triclinic Ag3Co3NiRu (No. 1), ordered P1 structure with 53% unlike-atom pairs by HSE06 (remark: doubtful: it includes the strain energy of another functional's geometry) => relative energy taking the P1 atomic ordering with 40% unlike-species pairs as zero 7.447 meV per atom